Computed values

Calculations on Cl at the Cu(111)/β-Si3N4(0001) coincidence interface (one solute atom per 0.50 nm², matched at 9:1 surface cells, rotated by 0°, Si3N4 strained by -0.3% and -0.3%) with PBEsol (remark: not checked against measurements; an idealized interface, with no sites tried inside the Si3N4) yield a lowest segregation energy, referenced to a substitutional site in bulk Cu (negative values favour segregation) of -1.24 eV.

With PBEsol, we obtain for sulfur solute at the Σ7 CSL symmetric tilt boundary (321)[-111] in fcc copper (one solute atom per 0.96 nm²) (remark: the same calculation in r2SCAN missed its lab check) a lowest segregation energy, referenced to a substitutional site in bulk Cu (negative values favour segregation) of -1.02 eV.

Calculations on In at the Cu(111)/bcc Ta(110) coincidence interface (one solute atom per 0.78 nm², matched at 14:10 surface cells, rotated by 10.2°, Ta strained by 3.1% and -2.7%) with RPBE (remark: not checked against measurements; an idealized interface, with no sites tried inside the Ta) yield a lowest segregation energy, referenced to a substitutional site in bulk Cu (negative values favour segregation) of -0.33 eV.

With PBEsol, we obtain for Ag at the coincidence interface of Cu(001) with TiN(001) (one solute atom per 0.83 nm², matched at 13:9 surface cells, rotated by 33.7°, TiN strained by 1.5% and 1.5%) (remark: not checked against measurements; an idealized interface, with no sites tried inside the TiN) a lowest segregation energy, referenced to a substitutional site in bulk Cu (negative values favour segregation) of -0.59 eV.

With r2SCAN, we obtain for titanium at the coincidence-lattice interface between Cu(111) and the N-terminated (000-1) face of wurtzite-structure AlN (one solute atom per 0.72 nm², matched at 13:9 surface cells, rotated by 13.9°, AlN strained by -2.2% and -2.2%) (remark: not checked against measurements; an idealized interface, with no sites tried inside the AlN) a lowest segregation energy, referenced to a substitutional site in bulk Cu (negative values favour segregation) of -2.13 eV.

Calculations on interfacial P in the Cu(111)/SiO2(0001) coincidence interface (crystalline SiO2, α-quartz structure, O-terminated) (substituting on the most open Cu site, one solute atom per 0.66 nm², matched at 4:1 surface cells, rotated by 0°, SiO2 strained by 2.8% and 2.8%) with r2SCAN (remark: not checked against measurements; an idealized interface, with no sites tried inside the SiO2) yield a segregation energy from substitutional solution in bulk copper (negative when the solute is bound) of -0.99 eV.

Calculations on Ag-segregated Cu(111)/Ru(0001) coincidence interface (one solute atom per 0.72 nm², matched at 13:12 surface cells, rotated by 16.1°, Ru strained by -2.7% and -2.7%) with PBEsol (remark: not checked against measurements; an idealized interface, with no sites tried inside the Ru) yield a lowest segregation energy, referenced to a substitutional site in bulk Cu (negative values favour segregation) of -0.03 eV.

With r2SCAN, we obtain for Bi segregant at the Al-terminated Cu(111)/α-Al2O3(0001) coincidence interface (substituting for Cu 0.9 Å from the interface plane, one solute atom per 0.72 nm², matched at 13:4 surface cells, rotated by 13.9°, Al2O3 strained by -4.2% and -4.2%) (remark: not checked against measurements; an idealized interface, with no sites tried inside the Al2O3; the cell's two interfaces act on each other across the thin layer) a segregation energy from substitutional solution in bulk copper (negative when the solute is bound) of -1.38 eV.

With r2SCAN, we obtain for Bi segregant at the N-terminated Cu(111)/WC-type TaN(0001) coincidence interface (substituting for Cu 2.9 Å from the interface plane, one solute atom per 0.66 nm², matched at 4:3 surface cells, rotated by 30°, TaN strained by -0.6% and -0.6%) (remark: not checked against measurements; an idealized interface, with no sites tried inside the TaN) a segregation energy from substitutional solution in bulk copper (negative when the solute is bound) of 0.22 eV.

Calculations on Mg dopant at the coincidence-site-lattice interface between Cu(111) and two stacked graphene sheets (substituting on the most compressed Cu site, one solute atom per 0.66 nm², matched at 12:13 surface cells, rotated by 16.1°, graphene strained by -1.5% and -1.5%) with r²SCAN+rVV10 (remark: not checked against measurements; an idealized interface, with no sites tried inside the graphene) yield a segregation energy from substitutional solution in bulk copper (negative when the solute is bound) of -0.01 eV.